ωB97X-D3(BJ) run on transition state of the gas-phase protolysis MnCp2 + HI → MnCpI + CpH, sextet path finished: Mn-C distance (breaking bond) = 2.33 Å, breaking-bond Mn-C MBO = 1.16, H-I distance (breaking bond) = 1.65 Å, breaking-bond H-I MBO = 0.83, forming Mn–I bond length = 3.04 Å, MBO of the forming Mn–I bond = 0.30